DFT results

Task: estimate the r2SCAN + transition-state theory with r2SCAN vibrations result for Al<sub>3</sub>Y (P6<sub>3</sub>/mmc, no. 194) (Al-rich by 0.2 at.%) (remark: this method missed its lab check on diffusion in compounds; a lower path may exist).
Answer: diffusion activation energy Q of Y in the c direction at 300 °C (net atomic transport, not tracer) 3.56 eV, log10 D_Y (cm²/s) at 100 °C, ∥ c, net transport, not tracer -50.1, log10 D_Y (cm²/s) at 300 °C, ∥ c, net transport, not tracer -33.4, log10 D_Y (cm²/s) at 400 °C, ∥ c, net transport, not tracer -28.7, D<sub>0</sub>,c(Y), net-transport diffusivity, not tracer 0.009 cm²/s and c-axis diffusion activation volume of Y for net transport, not tracer diffusion 1.18 atomic volumes